At the r2SCAN level, As2 Pt3 (Ibam, #72) shows a mean Pt Bader volume of 18.1 Å³ and a mean As Bader volume of 15.1 Å³.

According to r2SCAN, Hf1 In1 Zr2 (P4/mmm, #123) has a mean Hf Bader volume of 22.2 Å³, a mean Zr Bader volume of 20.9 Å³ and a mean In Bader volume of 26.8 Å³.

At the r2SCAN level, Rh7 Y1 (Fm-3m, #225) shows a mean Y Bader volume of 11.6 Å³ and a mean Rh Bader volume of 15.2 Å³.

At the r2SCAN level, cubic Laves phase EuIr2 shows a mean Eu Bader volume of 16.5 Å³ and a mean Ir Bader volume of 19.4 Å³.

According to r2SCAN+rVV10, C14H11O4Rb (C2/c, #15) has a mean Rb Bader volume of 26.2 Å³, a mean H Bader volume of 5.8 Å³, a mean C Bader volume of 10.4 Å³ and a mean O Bader volume of 17.3 Å³.

At the r2SCAN level, MgPt2Al (Fm-3m) shows a mean Mg Bader volume of 4.8 Å³, a mean Pt Bader volume of 24.5 Å³ and a mean Al Bader volume of 5.6 Å³.

According to r2SCAN, Ag1 F12 Fr2 Ga3 (R-3m, #166) has a mean Fr Bader volume of 40.3 Å³, a mean Ag Bader volume of 19.8 Å³, a mean Ga Bader volume of 6.4 Å³ and a mean F Bader volume of 14.4 Å³.

According to r2SCAN+rVV10, B1 Se3 Sr1 (P21/c, #14) has a mean Sr Bader volume of 19.9 Å³, a mean B Bader volume of 8.5 Å³ and a mean Se Bader volume of 32.5 Å³.

According to r2SCAN+rVV10, Ba6 I3 Sb2 Tl1 (C2/m, #12) has a mean Ba Bader volume of 31.9 Å³, a mean Tl Bader volume of 60.5 Å³, a mean Sb Bader volume of 59.8 Å³ and a mean I Bader volume of 57.0 Å³.

At the r2SCAN level, TaRh5Al4 (P4/mmm) shows a mean Ta Bader volume of 14.1 Å³, a mean Rh Bader volume of 20.6 Å³ and a mean Al Bader volume of 4.9 Å³.

According to r2SCAN, Bi1 Cu2 Pd5 (I4/mmm, #139) has a mean Pd Bader volume of 16.1 Å³, a mean Cu Bader volume of 11.1 Å³ and a mean Bi Bader volume of 18.5 Å³.

According to r2SCAN+U, Np4 O12 Sr1 (C2/m, #12) has a mean Sr Bader volume of 16.0 Å³, a mean Np Bader volume of 15.3 Å³ and a mean O Bader volume of 16.5 Å³.

According to r2SCAN+U, As2 Cu1 Fe2 H2 O10 (P-1, #2) has a mean Cu Bader volume of 9.3 Å³, a mean Fe Bader volume of 8.0 Å³, a mean H Bader volume of 1.8 Å³, a mean As Bader volume of 7.8 Å³ and a mean O Bader volume of 14.3 Å³.

At the r2SCAN level, Co1 Rh5 (P2/m, #10) shows a mean Co Bader volume of 10.4 Å³ and a mean Rh Bader volume of 14.0 Å³.

According to r2SCAN, In1 Ni2 Zr2 (P42/mnm, #136) has a mean Zr Bader volume of 14.4 Å³, a mean Ni Bader volume of 17.2 Å³ and a mean In Bader volume of 22.3 Å³.

At the r2SCAN+rVV10 level, As3 Sr1 (C2/m, #12) shows a mean Sr Bader volume of 19.7 Å³ and a mean As Bader volume of 27.1 Å³.

According to r2SCAN+rVV10, As2Te2S (R-3m) has a mean As Bader volume of 18.5 Å³, a mean Te Bader volume of 34.8 Å³ and a mean S Bader volume of 21.6 Å³.

According to r2SCAN+rVV10, HgP2 (R3m) has a mean Hg Bader volume of 28.8 Å³ and a mean P Bader volume of 19.7 Å³.

At the r2SCAN level, Au5 Mg6 Pt1 (Immm, #71) shows a mean Mg Bader volume of 5.6 Å³, a mean Pt Bader volume of 29.8 Å³ and a mean Au Bader volume of 28.5 Å³.

At the r2SCAN+rVV10 level, C9H25NOPbSi2 (P-1, #2) shows a mean N Bader volume of 19.4 Å³, a mean H Bader volume of 7.4 Å³, a mean Pb Bader volume of 27.5 Å³, a mean Si Bader volume of 4.1 Å³, a mean C Bader volume of 12.3 Å³ and a mean O Bader volume of 13.4 Å³.

At the r2SCAN level, Ag1 Ni1 Sc2 (Fm-3m, #225) shows a mean Sc Bader volume of 11.5 Å³, a mean Ni Bader volume of 22.9 Å³ and a mean Ag Bader volume of 25.3 Å³.

According to r2SCAN, Co1 Mo1 Ni2 (I-4m2, #119) has a mean Mo Bader volume of 13.1 Å³, a mean Co Bader volume of 11.0 Å³ and a mean Ni Bader volume of 11.2 Å³.

According to r2SCAN+rVV10, Ag1 Mg1 Rb1 Se2 (Cmme, #67) has a mean Rb Bader volume of 29.3 Å³, a mean Ag Bader volume of 24.9 Å³, a mean Mg Bader volume of 6.4 Å³ and a mean Se Bader volume of 39.5 Å³.

According to r2SCAN, Fe1 H6 Li3 Na1 (R-3m, #166) has a mean Na Bader volume of 10.4 Å³, a mean Li Bader volume of 3.5 Å³, a mean Fe Bader volume of 11.9 Å³ and a mean H Bader volume of 11.6 Å³.